DFT results

Formula & Space group & Functional & r2SCAN band gap without spin-orbit coupling [eV] \\
\hline
N2 O1 Ti2 & P1, No. 1 & r²SCAN & 1.26 \\